r²SCAN predicts that Ag<sub>3</sub>AuCd<sub>2</sub>O<sub>8</sub> (P-1, no. 2) (biaxially strained by -2.4% in the (010) plane) (remark: doubtful) has a harmonic average of the effective mass of holes over crystal directions of 2.951 m0.
rev-vdW-DF2 gives SnH8 (I-4m2) (at 1 GPa) (remark: doubtful) a harmonic average of the effective mass of holes over crystal directions of 1.824 m0.
GGA-PBEsol predicts that ordered Cd<sub>0.75</sub>Mg<sub>0.125</sub>Zn<sub>0.125</sub>S<sub>0.75</sub>Se<sub>0.25</sub> (Fmm2, no. 42) has a harmonic average of the effective mass of holes over crystal directions of 0.315 m0.
MVS gives Ge<sub>4</sub>RuP<sub>4</sub> (P1, no. 1) (ε_[100] = -1.5%, uniaxial) a harmonic average of the effective mass of holes over crystal directions of 0.996 m0.
vdW-DF-C09 predicts that CH4N2S (P21/c) (at 4 GPa) has a harmonic average of the effective mass of holes over crystal directions of 1.868 m0.
BEEF-vdW gives NaHSe (P4/nmm, no. 129) (remark: doubtful: it relaxed to a cell whose proportions differ from the given one's by over 8%) a harmonic average of the effective mass of holes over crystal directions of 1.452 m0, an isotropic shear modulus μ (Hill approximation) of 4.92 GPa, a VRH-averaged elastic modulus E of 12.30 GPa, an elastic stiffness c11 of 31.23 GPa and an elastic stiffness c12 of 2.10 GPa.
r²SCAN gives ordered Cs<sub>0.5</sub>K<sub>0.5</sub>SnAs (P3m1, no. 156) a harmonic average of the effective mass of holes over crystal directions of 0.329 m0, an isotropic shear modulus μ (Hill approximation) of 17.22 GPa, a VRH-averaged elastic modulus E of 42.77 GPa, an elastic stiffness c11 of 53.34 GPa and an elastic stiffness c12 of 17.44 GPa.
HSE predicts that InNiF<sub>3</sub> (Pm-3m, no. 221) has a harmonic average of the effective mass of holes over crystal directions of 1.376 m0 and a maximum local spin moment of 1.800 μB.
AK13 predicts that C<sub>6</sub>H<sub>6</sub>N<sub>2</sub>OTe<sub>2</sub> (P2<sub>1</sub>, no. 4) (remark: doubtful) has a harmonic average of the effective mass of holes over crystal directions of 2.258 m0.
GGA-PBEsol predicts that SrLiSb (P6<sub>3</sub>/mmc, no. 194) has a harmonic average of the effective mass of holes over crystal directions of 0.176 m0, an isotropic shear modulus μ (Hill approximation) of 29.34 GPa, a VRH-averaged elastic modulus E of 69.13 GPa, an elastic stiffness c11 of 84.48 GPa and an elastic stiffness c12 of 15.23 GPa.
HSE06+D3(BJ) gives C<sub>6</sub>H<sub>8</sub>O<sub>4</sub> (P1, no. 1) (at p = 4 GPa) (remark: doubtful) a harmonic average of the effective mass of holes over crystal directions of 4.347 m0.
GGA-PBEsol gives Mg<sub>2</sub>ScSbN<sub>4</sub> (Pmn2<sub>1</sub>, no. 31) a harmonic average of the effective mass of holes over crystal directions of 1.758 m0.
rVV10 gives C<sub>10</sub>H<sub>8</sub>Cl<sub>2</sub>CuI<sub>2</sub>N<sub>2</sub> (P-1, no. 2) (ε_[100] = +0.5%, uniaxial) a harmonic average of the effective mass of holes over crystal directions of 1.905 m0, a maximum local spin moment of 0.531 μB, an elastic strain energy of 0.166 meV/atom and an axial stress under uniaxial loading (tensile positive) of 0.067 GPa.
vdW-DF predicts that C<sub>2</sub>H<sub>8</sub>IN (C2/m, no. 12) (remark: doubtful) has a harmonic average of the effective mass of holes over crystal directions of 5.518 m0.
r²SCAN predicts that BeCdSnO<sub>4</sub> (P-42c, no. 112) has a harmonic average of the effective mass of holes over crystal directions of 1.382 m0 and a total-energy difference E − E(ordered I-4) of 35.74 meV/atom.
r2SCAN+D3(BJ) predicts that ordered SnS<sub>1.5</sub>Se<sub>0.5</sub> (C2/m, no. 12) ((001)-plane biaxial strain: +2%, cell clamped out of plane) (remark: doubtful) has a harmonic average of the effective mass of holes over crystal directions of 0.974 m0.